Computed values

molybdenum tungsten telluride Mo2WTe6, freestanding sheet
functional: Stillinger-Weber (force field)
remark: doubtful: the cell and its end members may not have kept one structure
mixing energy relative to isostructural MoTe2 and WTe2 sheets: 0.001 meV per atom

ordered Mo0.75W0.25Te2, freestanding sheet
functional: PET-OMat-S (machine-learned potential)
mixing energy relative to isostructural MoTe2 and WTe2 sheets: -1.088 meV per atom

ordered Mo0.25W0.75Te2, freestanding sheet
functional: HSE06
remark: doubtful: it includes the strain energy of another functional's geometry
mixing energy relative to isostructural MoTe2 and WTe2 sheets: -1.055 meV per atom